crystal	symmetry	observed	theory	calculated electronic band gap [eV]
SbSeI	Pnma	optical gap 1.63 eV (optical absorption)	optB86b-vdW	1.27